DFT results

According to r2SCAN+rVV10, an antiparallel bilayer of CdI2-type ZnBr2 on ZrSe2 sliding from AbC AcB to AbC BaC stacking (sites lettered from the bottom, anions in capitals, strained to a common lattice) (remark: not checked against measurements; rough, as the fitted sliding curve is poor; the shear stress is rough) has a theoretical interlayer shear strength, sliding out of AbC AcB stacking of 300 MPa.
According to LDA, a bilayer of GaSe-type GaInS2 (S-Ga-In-S from the bottom) on GaSe sliding from AbbA BaaB to AbbA CbbC stacking (sites lettered from the bottom, anions in capitals, strained to a common lattice) (remark: not checked against measurements) has a peak interlayer shear stress (out of AbbA CbbC stacking) of 351 MPa.
At the rev-vdW-DF2 level, R-type 2L-WS2 in a sliding-induced stacking transition from AbA BcB to AbA CaC (under a vertical pressure of 4 GPa, sites lettered from the bottom, anions in capitals) (remark: not checked against measurements) shows a max. interlayer shear stress of 1202 MPa.